{"compound": "Cd3Mg2ZnTe6", "space_group": "P31m, #157", "method": "DFT (LDA)", "remark": "doubtful: it includes the strain energy of another functional's geometry", "energy of mixing from CdZnTe2 and CdMgTe2 in the P3m1 structure [meV/atom]": -0.974}